First-principles data

Q: What does r2SCAN+rVV10, harmonic give for wurtzite CdSe (space group P63mc)?
A: The highest phonon at Γ with LO-TO splitting is 207 cm⁻¹.
Experimentally, CdSe (P63mc) has a zone-centre LO phonon of 218 cm⁻¹ (hexagonal, infrared lattice spectra).

Task: estimate the HSEsol result for manganosite (MnO).
Answer: highest phonon at Γ with LO-TO splitting 549 cm⁻¹ and LO phonon at Γ 549 cm⁻¹
Experimentally, it has a zone-centre LO phonon of 552 cm⁻¹ (infrared reflectivity oscillator fit).

Task: estimate the HSE06+D3 result for Cs<sub>2</sub>AgBiBr<sub>6</sub> (space group Fm-3m).
Answer: highest phonon at Γ with LO-TO splitting 187 cm⁻¹

Q: What does r2SCAN, harmonic give for spinel ZnCr<sub>2</sub>S<sub>4</sub> (remark: with Born charges and ε∞ in PBEsol+U)?
A: The highest phonon at Γ with LO-TO splitting is 386 cm⁻¹.

Task: estimate the PBEsol, harmonic, on the crystal relaxed again in that result for tetragonal BaWO<sub>4</sub>.
Answer: highest phonon at Γ with LO-TO splitting 920 cm⁻¹

Task: estimate the PBE0 result for cubic SrF<sub>2</sub>.
Answer: highest phonon at Γ with LO-TO splitting 383 cm⁻¹ and LO phonon at Γ 383 cm⁻¹
When it is measured, the zone-centre LO phonon is 389 cm⁻¹.

Q: What does r2SCAN+rVV10 give for ZrS<sub>3</sub> (space group P2<sub>1</sub>/m)?
A: The highest phonon at Γ with LO-TO splitting is 537 cm⁻¹.

Task: estimate the PBEsol, harmonic, on the crystal relaxed again in that result for zero-dimensional perovskite Cs<sub>4</sub>PbBr<sub>6</sub>.
Answer: highest phonon at Γ with LO-TO splitting 128 cm⁻¹

Task: estimate the r2SCAN+D4 result for ilmenite NiTiO3 (space group R-3) (remark: with HSE06's ε∞).
Answer: highest phonon at Γ with LO-TO splitting 804 cm⁻¹

Q: What does r2SCAN+U give for inverse spinel MgFe<sub>2</sub>O<sub>4</sub> (space group Imma) (remark: with HSE06's ε∞)?
A: The highest phonon at Γ with LO-TO splitting is 733 cm⁻¹.

Task: estimate the PBE0 result for cubic NbC (remark: the same as without the splitting, since it is a metal in PBE0).
Answer: highest phonon at Γ with LO-TO splitting 549 cm⁻¹

Q: What does r2SCAN, harmonic give for Ta<sub>4</sub>AlC<sub>3</sub> MAX phase (remark: the same as without the splitting, since it is a metal in r²SCAN)?
A: The highest phonon at Γ with LO-TO splitting is 680 cm⁻¹.

Q: What does PBE0 give for PbF2 (space group Fm-3m)?
A: The highest phonon at Γ with LO-TO splitting is 326 cm⁻¹ and the LO phonon at Γ is 326 cm⁻¹.
Measurements on it find a zone-centre LO phonon of 340 cm⁻¹ (fluorite, 100 K).

Task: estimate the BLYP result for CsCl-type CsI (space group Pm-3m).
Answer: highest phonon at Γ with LO-TO splitting 72.4 cm⁻¹ and LO phonon at Γ 72.4 cm⁻¹
Measurements on CsI (Pm-3m) find a zone-centre LO phonon of 85 cm⁻¹ (CsCl type, infrared reflectivity oscillator fit).

Task: estimate the RPBE result for cubic SiP<sub>2</sub>O<sub>7</sub> (space group Pa-3).
Answer: highest phonon at Γ with LO-TO splitting 1285 cm⁻¹

Q: What does RPBE give for delafossite CuFeO<sub>2</sub> (space group R-3m)?
A: The highest phonon at Γ with LO-TO splitting is 602 cm⁻¹.